Simulation summary

r2SCAN run on Sr2Au2AsP (P-6m2, No. 187) finished: cell volume per atom = 24 Å³/atom
r2SCAN run on ScRhPtCu (Pmmm) finished: theoretical bandgap energy = 0.0 eV
r2SCAN with spin–orbit coupling run on Nb4Co2C (Fd-3m, No. 227) finished: orbital contribution to the Co magnetic moment with spins oriented along the a axis = 0.091 Bohr magnetons
r2SCAN run on HfRhPdGa (F-43m, No. 216) finished: DOS at EF = 0.59 per eV per atom
r2SCAN run on MgPd4PtAs (P4/mmm) finished: DOS at EF = 0.26 per eV per atom
r2SCAN shifted to the HSE06 gap run on Cs4RbReO6 (C2/m) finished: direct-transition absorption onset at α = 1 × 10⁴ cm⁻¹ = 3.92 eV, theoretical excess of the optical onset over the energy gap = 0.36 eV, direct-transition absorption onset at α = 10 × 10⁴ cm⁻¹ = 4.14 eV, optical absorption coefficient for vertical transitions at a wavelength of 589 nm = 0.00 per μm, η_max of an ideal 0.5 μm thick solar cell (direct transitions only) = 0.1 %
r2SCAN+rVV10 run on C8H14N4NiO8 (C2/c) finished: magnetisation μ0M = 0.083 T
r2SCAN+rVV10 run on silver hexafluorophosphate (AgPF6) (R-3m, No. 166) finished: density = 4.59 g/cc
r2SCAN+rVV10 run on C15H22AlNO (P-1) finished: ⟨V_Bader⟩(N) = 15.5 Å3, ⟨V_Bader⟩(H) = 6.8 Å3, ⟨V_Bader⟩(Al) = 4.6 Å3, ⟨V_Bader⟩(C) = 11.2 Å3, ⟨V_Bader⟩(O) = 12.6 Å3
r2SCAN+rVV10 run on Rb3LiPu2Se6 (C2/m, No. 12) finished: valence band effective density of states Nv at room temperature = 5e+20 cm⁻³, energy separation to the next valence band of the same spin = 0.00 eV, magnitude of the VBM offset between spin channels = 0.56 eV
r2SCAN run on Ta2Nb3Al (Cmmm) finished: first-neighbor distance r(Ta–Nb) = 2.80 angstrom, first-neighbor distance r(Nb–Al) = 2.84 angstrom
r2SCAN run on LaPdGeSi (Cmcm, No. 63) finished: ΔHf = -0.9 eV/atom
r2SCAN run on Sr7H12At2 (P-6) finished: ΔHf = -0.8 eV/atom
r2SCAN run on potassium tetrafluoroscandate (KScF4) (C2/m, No. 12) finished: inverse volume compressibility = 32.7 GPa
r2SCAN run on huntite-type dysprosium aluminum borate finished: effective mass of electrons = 3.00 m_0
r2SCAN run on Ni6AuZn2 (C2/m) finished: theoretical bandgap energy = 0.0 eV